First-principles data

magnesium incorporated substitutionally at one site in the highest atomic plane of the stepped iridium (211) surface; rev-vdW-DF2; height of Mg above the clean surface's top atoms: 0.31 Å; displacement of Mg from the lattice site: 0.32 Å; distance from Mg to the nearest Ir: 2.83 Å; Bader charge of Mg: 1.43 e; largest displacement of a host atom: 0.09 Å
perovskite BaTiO3:Ge (1 Ge_Ti per 8 f.u.), space group R3m, zero stress; r²SCAN+rVV10 (remark: not checked against measurements); largest displacement of O from its ideal site: 0.05 Å
elementary step IrHF5* → IrF5* + H* at the Al/Ir-terminated (110) surface of IrAl; rev-vdW-DF2 (remark: this method missed its lab check); activation barrier from the adsorbed reactant: 0.03 eV
rearranged model of NH2- and NH-bearing amorphous Si3N4 with HF adsorbed at an areal density of 3.4 nm⁻², in-plane supercell area: 1.16 nm2; r²SCAN+rVV10 (remark: a rebuilt layer, which a real surface needn't reach; one patch of a glass that a learned potential made); mean Bader charge before the modification (surface Si bonded to 1 F of the added atoms): 3.21 e; mean Bader charge after the modification (surface Si bonded to 1 F of the added atoms): 3.26 e; mean length of the intact back bonds to N before the modification (surface Si bonded to 1 F of the added atoms): 1.713 Å; mean length of the intact back bonds to N after the modification (surface Si bonded to 1 F of the added atoms): 1.721 Å
gaseous SnF3I⁻, doublet, anion of: trifluoroiodotin; ωB97X-D3(BJ); Hirshfeld charge on the Sn atom: 0.43 e; least positive Hirshfeld charge on one F atom: -0.37 e; most positive Hirshfeld charge on one F atom: -0.35 e; Hirshfeld charge on the I atom: -0.35 e; Hirshfeld spin population on the Sn atom: 0.43; lowest Hirshfeld spin population on one F atom: 0.04
alpha-cristobalite SiO2 (101) surface bearing 4.9 F per square nanometre, ligand transfer F* + AlCl(CH3)2 → CH3* + AlFCl(CH3), which hands CH3 to a top Si atom (originally bonded to 3 O and 1 F), in-plane supercell area: 1.63 nm2; ωB97M-V//r²SCAN+rVV10 (remark: not checked against measurements); adsorption energy before reaction (negative if bound): -0.60 eV; reaction energy (from the separated reactants to the separated products): -0.61 eV; reaction energy (from the separated reactants to the adsorbed products, before desorption): -1.24 eV; desorption energy of the gaseous product: 0.63 eV
amorphous In-Zn-O with In:Zn = 1:3, O atom (bonded to 2 In and 2 Zn; 3.39 Å from the defect) at an O vacancy holding two H (charge +2; as one H on metal and a hydroxyl; the missing O was bonded to 1 In and 3 Zn; nearest metals Zn at 1.9 Å, Zn at 1.9 Å, In at 2.4 Å, Zn at 2.5 Å and Zn at 3.0 Å); r2SCAN (remark: such values missed their lab check; a learned potential made the glass; the sign means little, as η is near 1); quadrupole coupling C_Q of ¹⁷O: 2.04 MHz; field-gradient asymmetry η: 0.98
gas-phase dissociative electron attachment e⁻ + Ge(CH2tBu)Cl3 → GeCl3⁻ + CH2tBu; ωB97M-V//ωB97X-D3(BJ) (remark: not checked against measurements); thermochemical threshold energy at 0 K: -0.59 eV
a-HfO2 (6.7 OH/nm²), (tert-butyl)(dimethylamino)dimethylsilane adsorbed, 1.19 nm² periodic slab model; r²SCAN+rVV10 (remark: one patch of a glass that a learned potential made); change in the cell's dipole moment on adsorption (positive if its positive end points outward): 0.25 e Å; zero-point correction to the adsorption energy: 0.08 eV; harmonic entropy of adsorption (250 °C, 1 bar): -216 J/(mol K)
Si (Fd-3m), ordered alloy with C on 1 of 32 Si sites, neutral Si31C cell of symmetry I-43m, in shear on (111) along [11-2], other stresses relaxed; r2SCAN; true shear stress (at 21% shear strain): 8.17 GPa; true shear stress (at 24.5% shear strain): 8.66 GPa; true shear stress (at 28% shear strain): 9.14 GPa; true shear stress (at 31.5% shear strain): 9.24 GPa; true shear stress (at 35% shear strain): 9.14 GPa; true shear stress (at 38.5% shear strain): 9.24 GPa
bare TiN(100), ordered monolayer of the alkyne C14H26 (R-C≡CH → RCC* + ½ H2, R = dodecyl), 3.74 molecules per nm², 1 per cell; optB88-vdW on rev-vdW-DF2 geometries (remark: this kind of calculation missed its lab check; such changes were mostly too negative; noisy by about 0.05 eV); change in work function on coating: 0.73 eV
Si dangling bond (Si_2O≡Si•) near the interface of the HfO2/SiO2 stack with Si(001) (model 2), 0.5 Å into the Si from interface 1, the upper (001) face of Si against SiO2, total charge 0, reaction: Si• + H2 → Si-H + H; r2SCAN (remark: one path at one site in one model; the released atom ends up bonded, not free; the same calculation in HSE06 missed its lab check); forward barrier: 0.78 eV; reverse barrier: 1.81 eV; reaction energy (final less initial state): -1.02 eV